First-principles data

formula, system, method, remark, dissociation energy D_0 [eV]
the gas-phase dissociation RhH(CO)4⁻ (rearranged) → RhH(CO)3⁻ + CO, -, ωB97M-V//ωB97X-D3(BJ), not checked against measurements, 0.00
gas-phase dissociation GaF3(thf)⁺ (in loosely held pieces) → GaF3⁺ + THF, thf: tetrahydrofuran, ωB97M-V//ωB97X-D3(BJ), not checked against measurements, 4.93
gas-phase dissociation SiMe(NH2)2⁺ → Si(NH2)2 + CH3⁺, -, ωB97M-V//ωB97X-D3(BJ), not checked against measurements, 5.97
gas-phase dissociation RhMe(CO)4⁻ → RhMe(CO)3⁻ + CO, -, ωB97M-V//ωB97X-D3(BJ), not checked against measurements; the ion is at best metastable, 0.07
loss of Br⁻ from gaseous GeHBr⁻ to give GeH, -, ωB97M-V//ωB97X-D3(BJ), not checked against measurements, 1.50
the gas-phase dissociation Ta(NtBu)(NEtMe)3⁻ → Ta(NtBu)(NEtMe)2⁻ + NEtMe, -, ωB97M-V//ωB97X-D3(BJ), not checked against measurements; the ion is at best metastable, 3.15
gas-phase dissociation ZnH(NEtMe)⁻ → Zn(NEtMe) + H⁻, -, ωB97M-V//ωB97X-D3(BJ), not checked against measurements; the ion is at best metastable, 2.46
fragmentation of gas-phase SeH(NCO)⁺ to NCO⁺ and neutral SeH, -, ωB97M-V//ωB97X-D3(BJ), not checked against measurements, 4.99
dissociation of gaseous CF₃OH⁺ into CF₃O and H⁺, parent molecule: trifluoromethanol, ωB97M-V//ωB97X-D3(BJ), not checked against measurements, 5.63
the gas-phase dissociation Nb(SiH3)F4⁻ → Nb(SiH3)F3⁻ + F, -, ωB97M-V//ωB97X-D3(BJ), not checked against measurements, 5.57
gas-phase dissociation MoCl2(OEt)⁺ → MoCl2⁺ + OEt, -, ωB97M-V//ωB97X-D3(BJ), not checked against measurements; a structure keeps a stray imaginary mode, 4.54
gas-phase dissociation SiF3(NEtMe)⁺ → SiF3⁺ + NEtMe, -, ωB97M-V//ωB97X-D3(BJ), not checked against measurements, 4.76